Task: estimate the AMSET without the carriers' screening of phonons (r2SCAN's bands fitted to HSE06's, with spin-orbit coupling) result for MgZnTeSe [R3m].
Answer: mobility of holes at 600 K by AMSET 29 cm²/(V s), peak power factor with holes at 600 K by AMSET 5.6 μW/(cm K²), Seebeck coefficient with 10¹⁹ holes per cm³ at 600 K by AMSET 318 μV/K, peak figure of merit with holes at 600 K for an assumed lattice 0.28, mobility of holes at 600 K by AMSET along the second-best axis 43 cm²/(V s) and rate at which polar phonons scatter holes in the pure crystal at 600 K 133.1 per ps

Task: estimate the AMSET without the carriers' screening of phonons (r2SCAN's bands fitted to HSE06's, with spin-orbit coupling) result for orthorhombic perovskite calcium zirconium sulfide.
Answer: mobility of holes at 600 K by AMSET 11 cm²/(V s), peak power factor with holes at 600 K by AMSET 4.2 μW/(cm K²), Seebeck coefficient with 10¹⁹ holes per cm³ at 600 K by AMSET 320 μV/K, peak figure of merit with holes at 600 K for an assumed lattice 0.19, mobility of holes at 600 K by AMSET along the second-best axis 7 cm²/(V s) and rate at which polar phonons scatter holes in the pure crystal at 600 K 253.0 per ps